First-principles data

monoclinic Ba8Ag2AsP in C2/m, monoclinic by HSE (remark: doubtful: it includes the strain energy of another functional's geometry) → formation energy -0.53 eV/atom
Mg3La3AuIn2 in P31m, neutral Mg-on-In antisite, 27-atom cell by r²SCAN → average outward breathing displacement of the defect's nearest neighbours 0.043 angstrom, max. displacement of host atoms 0.047 angstrom
monoclinic TaW5 (110) surface in C2/m, monoclinic, 12.0 Å thin film by GGA-PBEsol → surface energy γ 4.05 J m-2
monoclinic In2GaP2As (010) surface in Cm, monoclinic, 4.1 Å thin film by PET-OMAD-S+D3(BJ) (machine-learned potential) → surface energy γ 0.81 J m-2
cubic double perovskite Cs2KInCl6 by HSE12s → calculated max. energy gap near E_F 5.294 eV, calculated occupied-unoccupied gap 5.294 eV
orthorhombic Cd3ZnSSe3 in Amm2, orthorhombic, copper on the zinc site, substitution level 1/4 by HSE → calculated max. energy gap near E_F 1.419 eV, calculated occupied-unoccupied gap 0.000 eV
tetragonal FeCo3Ga2 in P4/mmm, tetragonal by HSE → net magnetic moment μ 1.08 μ_B/atom
monoclinic Ba2CaIn2Sb4 in C2/m, monoclinic, neutral barium-on-calcium antisite, 36-atom supercell by LDA → average DOS within approximately ±0.4 eV of the Fermi level 0.243 states/eV per atom
monoclinic Mg5Pt2 in C2/c, monoclinic by GGA-PBEsol → frequency of the lowest Γ-point optical mode (negative values denote imaginary frequencies) 49.31 cm⁻¹
tetragonal Sr5O4 in I4/m, tetragonal by mTASK → calculated lowest direct bandgap 2.177 eV
monoclinic Zn8S5Te3 in Cm, monoclinic, neutral tellurium vacancy defect (site 2 of 3), 32-site supercell, all Δμ = 0 relative to the elemental phases by WC (remark: doubtful: it includes the strain energy of another functional's geometry) → formation energy 2.80 eV
monoclinic RbNa4I5 in C2/m, monoclinic, neutral iodine-on-sodium antisite (site 1 of 2), 30-site supercell, all Δμ = 0 relative to the elemental phases by MACE-MPA-0 (machine-learned potential) → formation energy 2.59 eV
trigonal Hf2TiC3 in P-3m1, trigonal by GGA-PBEsol → average DOS within approximately ±0.4 eV of the Fermi level 0.163 states/eV per atom
hexagonal Au2Bi3 in P63/mmc, hexagonal by r²SCAN → calculated electronic band gap 0.00 eV
Ag8In3 in C2/m by PET-MAD-S 1.6 (machine-learned potential) → mean atomic volume 18.6 Å³/atom
Pb3Zn2S5 in C2/m, (010) surface, 6.1 Å film by HSE → E_vac − E_CBM 3.99 eV
ZnIn3AsSe4 in P1 by RS-DDH+SOC → calculated max. energy gap near E_F 1.586 eV, calculated occupied-unoccupied gap 1.586 eV
InSb3STe5 in Cm, sheet, 2 layers by HSE06+D3 (remark: doubtful) → E_vac − E_CBM 4.59 eV
tetragonal BaMg4GeSi2 in P4/mmm, tetragonal, neutral barium vacancy defect, 32-site supercell, all Δμ = 0 relative to the elemental phases by r²SCAN → formation energy 3.20 eV
tetragonal HfPd2Si2 in I4/mmm, tetragonal by PET-MAD-S 1.6 (machine-learned potential) → mean atomic volume 15.5 Å³/atom
rhombohedral Pt3Se4 in R-3m, rhombohedral, iodine on the selenium site (site 2 of 2), substitution level 1/16 by HISS → average DOS within approximately ±0.4 eV of the Fermi level 0.234 states/eV per atom
tetragonal RhPt2 in I41/amd, tetragonal by WC → average DOS within approximately ±0.4 eV of the Fermi level 1.618 states/eV per atom
orthorhombic Mg5Sb in Cmmm, orthorhombic by HSE → calculated electronic band gap 0.00 eV
B2 ScIr (110) surface in Pm-3m, cubic, 9.0 Å thin film by rVV10 (remark: doubtful) → workfunction 4.47 eV